DFT results

1. monoclinic CdScAlSe2Te2 (C2): GW (G0W0@HSE06) calculated direct band gap 2.900 eV
2. K2NiF4-type Sr2CrO4, ++− spin pattern: r2SCAN near-Fermi-level density of states (DOS, window half-width ≈ 0.4 eV) 0.446 states/eV per atom, degree of spin polarisation around E_F 20.91 %, maximum atom-resolved spin moment 1.798 Bohr magnetons, E − E(FM start) 70.64 meV per Cr atom
3. D019 Fe3Ge (P63/mmc), -1.2% uniaxial strain along [0001]: PBEsol length of lattice vector a 5.091 Å, cell parameter along the c axis 4.111 Å, ρ 8.643 g/cm³, mean nearest-neighbour (NN) spacing 2.499 Å, distance from germanium to the closest atom in its first coordination shell 2.546 Å, first-shell Ge bond distance (max.) 2.548 Å [experiment: unstrained Fe3Ge (DO19 (Ni3Sn type), P63/mmc): a = 5.174, c = 4.222 Å (powder, X-ray diffraction)]
4. monoclinic Co3Cu7 (Cm): PBEsol net magnetization 0.5 μB per atom
5. tetragonal Ru4CuAl5 (P4/mmm), uniaxially strained by +1.5% along [100]: TASK calculated electronic band gap 0.0 eV
6. tetragonal FeCo2Ga (P4/mmm): PBEsol VRH Poisson's ratio 0.319, aggregate compressional wave velocity V_P 6.009 km s⁻¹, polycrystalline transverse sound velocity 3.098 km s⁻¹, Debye temperature derived from elastic moduli 461.2 K
7. hexagonal Rh3Ni (P63/mmc), at p = 8 GPa: PBEsol net magnetization 0.6 μB per atom
8. Rb2UF6 (P-62m): PBEsol net magnetization 0.2 μB per atom
9. tetragonal indium monotelluride (I4/mcm), uniaxially strained by +2.4% along [001]: PBEsol strain energy per atom 2.625 meV atom⁻¹, uniaxial stress (tension positive) 0.892 GPa
10. rhombohedral Pb2GeSi (R3m): PET-MAD-S 1.6 (machine-learned potential) shear modulus (VRH average) 14.73 GPa, Hill Young's modulus E_H 39.79 GPa, C11 64.76 GPa, C12 29.20 GPa, C13 39.35 GPa, C33 55.87 GPa
11. orthorhombic Zr2CrHf2Mn (Cmcm): r2SCAN heat of formation 0.2 eV atom⁻¹
12. tetragonal Ti3Pd5 (P4/mmm), at p = 15 GPa: r2SCAN near-Fermi-level density of states (DOS, window half-width ≈ 0.2 eV) 0.588 states/eV per atom
13. monoclinic Hg3SnPb2As3Sb3 (Cm): SG4 heat of formation 0.2 eV atom⁻¹
14. tetragonal Cu2MnHfS4 (I-42m): vdW-DF-C09 net magnetization 0.0 μB per atom
15. CuNi3Au3In3 (P3m1): SevenNet-l3i5 (machine-learned potential) heat of formation -0.1 eV atom⁻¹
16. Ti3VCrN5 (R3m): r2SCAN (remark: doubtful) cell volume per atom 9 Å³ per atom
17. IrCo2AgAl4 (C2): HSE06 (remark: doubtful: it includes the strain energy of another functional's geometry) total energy with respect to the R-3m-ordered phase -15.78 meV atom⁻¹
18. C15 ZrCr2 (Fd-3m): PBEsol VRH Poisson's ratio 0.371, aggregate compressional wave velocity V_P 6.005 km s⁻¹, polycrystalline transverse sound velocity 2.718 km s⁻¹, Debye temperature derived from elastic moduli 373.6 K
19. tetragonal BaCu2O2 (I41/amd), (001)-plane biaxial strain: +3%, cell clamped out of plane: optB88-vdW strain energy per atom 12.43 meV atom⁻¹, mean in-plane normal stress in the tension-positive convention 3.725 GPa
20. K2NiF4-type dicalcium silicate: MACE-MPA-0 (machine-learned potential) C44 113.5 GPa, VRH Poisson's ratio 0.222, aggregate compressional wave velocity V_P 8.960 km s⁻¹, polycrystalline transverse sound velocity 5.354 km s⁻¹, Debye temperature derived from elastic moduli 795.0 K
21. rhombohedral Y2ScAlO6 (R-3), uniaxially strained by +0.8% along [0001]: PBE0 calculated direct band gap 7.016 eV
22. tetragonal Pd6AgAuZn4 (I4/mmm): PET-OMat-S (machine-learned potential) heat of formation -0.4 eV atom⁻¹
23. cubic CoIrAl (F-43m): LDA near-Fermi-level density of states (DOS, window half-width ≈ 0.2 eV) 0.760 states/eV per atom, avg. Fermi velocity v_F 3.267 10⁵ m/s, degree of spin polarisation around E_F -64.11 %, maximum atom-resolved spin moment 1.715 Bohr magnetons
24. tetragonal Pt5AlGe (P4/mmm), cell parameters taken from Pt5InGe: HSE06 calculated electronic band gap 0.0 eV